Calculated properties

TASK run on near-interfacial O_i defect in an a-HfO₂/a-SiO₂ stack, 4.0 Å from interface 1 in a-SiO₂, bonded to 2 O for q = +2 and to 3 Hf for q = -2 (remark: one site in one model; a metastable level in HSE06; the defect moves or rebonds away from this site; its depth differs with its charge; the same calculation in HSE06 missed its lab check) finished: defect level (0/-1) above EV of a-HfO₂ = 0.97 eV